Simulation summary

PET-OMat-S (machine-learned potential) gives K<sub>2</sub>BaPb<sub>2</sub>Te<sub>4</sub> [#12] a formation energy of -0.9 eV per atom.
PBEsol predicts that Ti<sub>3</sub>Co<sub>2</sub>Cu<sub>2</sub> [#139] (remark: doubtful) has a density of electronic states g(E) within roughly 0.2 eV on either side of the Fermi level of 0.795 states/eV per atom.
WC predicts that BaGe<sub>2</sub> [#191] has a density of electronic states g(E) within roughly 0.2 eV on either side of the Fermi level of 0.518 states/eV per atom.
PBEsol gives Ag9Cu3Sn4 [Pm] (-4.5% biaxial strain in the (010) plane, other dimensions held) a density of electronic states g(E) within roughly 0.4 eV on either side of the Fermi level of 0.232 states/eV per atom and a half-trace of the in-plane stress tensor (compression negative) of -14.21 GPa.